4H-silicon carbide, Li on the Si site, 1×10²⁰ cm⁻³ defects of charge -3 on quasi-cubic Si sites of the 4H lattice, mean over crystal directions, ignoring scattering by free carriers
functional: r2SCAN + T-matrix and Boltzmann transport
remark: this method missed its lab check on dopants that give free carriers; the defect's scattering is probably a little low
reduction in lattice thermal conductivity at room temperature: 35 %
increase in thermal resistivity at room temperature: 1.2 m K/kW